crystal & symmetry & case & theory & result \\
\hline
AlLa$_2$Pd$_2$(021) surface & C2/c & - & r²SCAN & workfunction 3.19 eV \\
Fe$_2$S$_4$Sn & Pnma & element: Fe & r²SCAN+U+V & mean Hubbard parameter U from r2SCAN linear-response calculations 6.10 eV; average intersite interaction V with the ligands from r2SCAN linear-response theory 0.40 eV \\
Li$_2$Se$_4$SnZn(001) surface & I$\bar{4}$2m & - & r²SCAN+rVV10 & surface formation energy 0.53 J m⁻² \\
Ba$_2$Ni$_5$Si$_4$ & C2/m & - & phonons alone in r²SCAN, at 300 K & electron λ$_{mfp}$ (300 K, r2SCAN) 3.5 nm \\